DFT results

- InBi [P4/nmm], (100) surface, 9.7 Å film: GGA-PBEsol (remark: doubtful) average DOS within approximately ±0.2 eV of the Fermi level 0.386 states/eV per atom
- InSb₂Se₄Br [C2/m, monoclinic]: DFT-LDA (remark: doubtful: it includes the strain energy of another functional's geometry) formation energy -0.50 eV per atom
- AlZr₂N MAX phase, (101̄0) slab, 11.3-Å-thick slab: GGA-PBE theoretical band gap Eg 0.00 eV
- BiCsF₆ [R3̄, rhombohedral], (112̄0) slab, 8.0-Å-thick slab: HSE06@PBE ionization potential 11.55 eV
- ordered Zr₀.₅Ti₀.₅S₂ [P3̄m1, trigonal], point defect Sᵢ⁰, +1% biaxial strain in the (0001) plane, 24-atom supercell: PBE+D3(BJ) largest atomic shift in the host crystal 1.031 angstrom
- D88 Ti₅Si₃: GGA-PBEsol lattice constant a 7.406 angstrom, lattice parameter c 5.073 angstrom [measured: a = 7.47, c = 5.16 Å (D8_8, Mn5Si3 type)]
- BiRuO3 [R3c], Cd substituting for Bi, 1 in 6: GGA-PBE ΔE_sub -0.06 eV
- TiO₂ [Pnma, orthorhombic], (001) slab, 4.5-Å-thick slab: r²SCAN surface energy 0.87 J m-2 [measured: TiO2 (rutile, P42/mnm): mean surface energy = 2.2 J/m² (anhydrous surface)]